Mo2IrNiCu2Al2 in P-4m2
functional: GGA-PBEsol
volume: 13 Å3/atom

Ba2TlVO6 in Fm-3m
functional: HSE
remark: doubtful: two programs disagree under PBEsol
min. optical phonon freq. at Γ (imag. as negative): 46.60 cm^-1

CaRhNiSi2 in I-4m2, +2.4% uniaxial strain along [110], other dimensions held
functional: GGA-PBEsol
remark: without LO-TO splitting
highest-frequency Γ mode without LO–TO splitting: 372 cm^-1

Hf2MoAl3 in R-3m
functional: GGA-PBEsol
min. optical phonon freq. at Γ (imag. as negative): 113.7 cm^-1
phonon-limited basal-plane resistivity at 300 K: 71.37 μΩ cm
phonon contribution to the c-axis resistivity at 300 K: 30.03 μΩ cm
electron-phonon coupling parameter: 0.498
electron mean free path λ (300 K): 3.274 nm

TaRuCoZn in F-43m
functional: HISS
remark: doubtful
calculated VBM–CBM gap: 0.6 eV

Ga3AlAsSb3 in Pmm2
functional: mBEEF
volume: 27 Å3/atom

Sc2MoB6 in P6/mmm
functional: LDA
remark: without LO-TO splitting
highest-frequency Γ mode without LO–TO splitting: 884 cm^-1

CsRb2NbSe3Te in Cm, +2% uniaxial strain along [010]
functional: r²SCAN
min. optical phonon freq. at Γ (imag. as negative): 28.09 cm^-1